DFT results

[PBE] Al2Ta (Cmmm, orthorhombic): electronic DOS in a window of about ±0.2 eV centered on the Fermi energy = 0.432 states/eV per atom
[LDA] AgAsSe2 (R-3m, rhombohedral): electronic DOS in a window of about ±0.2 eV centered on the Fermi energy = 0.196 states/eV per atom, average v_F = 5.771 10⁵ m/s
[PBE] Ir2NiPtSi4 (Pm, monoclinic), -3% biaxial strain in the (001) plane: electronic DOS in a window of about ±0.2 eV centered on the Fermi energy = 0.208 states/eV per atom
[PBE+D2] Si4Ti3Zr (Pm, monoclinic), -3.6% uniaxial strain along [100]: electronic DOS in a window of about ±0.2 eV centered on the Fermi energy = 0.281 states/eV per atom
[WC] Zr3CN (R-3): electronic DOS in a window of about ±0.2 eV centered on the Fermi energy = 0.737 states/eV per atom
[revTPSS] CoNiAl2 (P21), -3% uniaxial strain along [100]: electronic DOS in a window of about ±0.2 eV centered on the Fermi energy = 0.734 states/eV per atom
[PBE] Al2TaTi (Pmmm, orthorhombic): electronic DOS in a window of about ±0.2 eV centered on the Fermi energy = 0.637 states/eV per atom, average v_F = 4.092 10⁵ m/s
[PBEsol] rock-salt HgTe (Fm-3m): electronic DOS in a window of about ±0.2 eV centered on the Fermi energy = 0.547 states/eV per atom, average v_F = 8.628 10⁵ m/s, total energy with respect to the P3221 structure = 36.10 meV atom⁻¹
[LDA] CuIn2 (P4/mmm, tetragonal), at 20 GPa: electronic DOS in a window of about ±0.2 eV centered on the Fermi energy = 0.290 states/eV per atom
[PBEsol] Pb2SnRuO6 (P4/mmm): electronic DOS in a window of about ±0.2 eV centered on the Fermi energy = 0.416 states/eV per atom
[PBE] β′-NbRu: electronic DOS in a window of about ±0.2 eV centered on the Fermi energy = 1.202 states/eV per atom, average v_F = 4.504 10⁵ m/s
[rSCAN] GeMoSiZr (Pmmm, orthorhombic): electronic DOS in a window of about ±0.2 eV centered on the Fermi energy = 0.526 states/eV per atom, average v_F = 5.705 10⁵ m/s